Computed values

Calculations on CePtSb in F4̄3m with r2SCAN+rVV10 yield an effective mass of electrons of 0.27 m₀.
Calculations on NaTl₂RhF₆ in Fm3̄m with r2SCAN meta-GGA yield an E_above_hull of 0.0 meV/atom, a cohesive energy of 3.78 eV per atom, a crystal density of 7.06 g/cm^3 and a formation enthalpy with spin-orbit coupling of -2.148 eV per atom. Experimentally, it has a density of 7 g/cm³ (elpasolite, powder).
With r2SCAN meta-GGA, we obtain for Pd₃Te₂Se₆ in R3̄ a shortest Se–Se distance of 2.36 Å, a nearest-neighbour Pd–Se distance of 2.63 Å and a nearest-neighbour Pd–Te distance of 2.67 Å.
With r2SCAN shifted to the HSE06 gap, we obtain for AuScO2 in R-3m a no(589 nm) of 2.80 and a refractive index for 589 nm light polarised parallel to the c-axis of 2.41.
Calculations on Ti₃NiN in Cmcm with r2SCAN meta-GGA yield a nearest-neighbour Ti–N distance of 2.08 Å and a nearest-neighbour Ti–Ni distance of 2.49 Å.
Calculations on Er₄NiGa₁₂ in Im3̄m with r2SCAN meta-GGA (remark: metallic, and in good metals electrons carry most of the heat) yield a B/G of 1.49, a speed of longitudinal sound waves of 4.43 km s⁻¹, a shear-wave speed cs of 2.64 km s⁻¹, an average elastic wave velocity vm of 2.92 km s⁻¹, a Debye temperature θD of 333 K and a minimum lattice thermal conductivity of 0.79 W/m·K.
Calculations on ZnCrPuO₆ in P3̄1c with r2SCAN+U yield a mean atoms-in-molecules (AIM) basin volume for Zn of 9.1 Å³, a mean atoms-in-molecules (AIM) basin volume for Cr of 7.4 Å³, a mean atoms-in-molecules (AIM) basin volume for Pu of 13.1 Å³ and a mean atoms-in-molecules (AIM) basin volume for O of 12.1 Å³.
Calculations on La₂NiPd in Amm2 with r2SCAN meta-GGA yield an interband ε2 at 0.5 eV of 35, an interband ε2 at 0.75 eV of 25, an interband ε2 at 1 eV of 17, an interband ε2 at 1.25 eV of 20, an interband ε2 at 1.5 eV of 24 and an interband ε2 at 2 eV of 18.
Calculations on lithium indium molybdate (LiInMo₂O₈) in C2/c with r2SCAN meta-GGA yield a calculated min. direct gap of 3.28 eV.
Calculations on LaPd2GeP in I4mm with r2SCAN meta-GGA yield a Vzz(La) of -1.01 ×10²¹ V/m², an asymmetry parameter η of the La EFG tensor of 0.00, a size of the La NMR quadrupolar coupling CQ of 5.03 MHz, a maximum lanthanum nuclear quadrupole resonance (NQR) frequency of 1.08 MHz, a Vzz(Ge) of 6.35 ×10²¹ V/m² and an asymmetry parameter η of the Ge EFG tensor of 0.00.
With r2SCAN meta-GGA, we obtain for Ta2Mo3 in R-3m a g(EF) of 0.42 per eV per atom.
With r2SCAN+rVV10, we obtain for ThSnTe₃ in P2₁/m an electron effective mass along b of 0.58 m₀, a conduction-band effective mass along the [101̄] axis of 1.3 m₀ and an effective electron mass at 5° to the [101] direction of 2.6 m₀.
With r2SCAN meta-GGA, we obtain for K3NaRe2O9 in P63/mmc a size of the Re NMR quadrupolar coupling CQ of 695 MHz and a maximum rhenium nuclear quadrupole resonance (NQR) frequency of 209 MHz.
With HSE06 hybrid DFT, we obtain for SrZrO3 in P4mm a calculated min. direct gap of 5.31 eV and a calculated Eg (with SOC) of 4.89 eV.
Calculations on Mg₁₆Al₁₂Ge in Cm with r2SCAN meta-GGA yield a g(EF) of 0.36 per eV per atom.
Calculations on CrIr₃ in Pmmn with r2SCAN meta-GGA yield an elastic tensor component C11 of 550 GPa, an elastic tensor component C12 of 164 GPa, an elastic tensor component C13 of 168 GPa, an elastic tensor component C22 of 568 GPa, an elastic tensor component C23 of 166 GPa and an elastic tensor component C33 of 564 GPa.